{"compound": "3C-silicon carbide", "system": "Be_Si defect, 3C polytype, charge 0, spin 1, about C2v symmetry, nucleus: Si with 4 C at 1.87 to 1.90 Å, 1.87 Å from the atom with the most spin, mean of 4 alike", "method": "r2SCAN on HSE06 geometries", "remark": "the isotropic part lacks core polarization", "²⁹Si Fermi contact term [MHz]": 11.5, "axial component b of the ²⁹Si hyperfine tensor (A∥ = a + 2b) [MHz]": -0.48}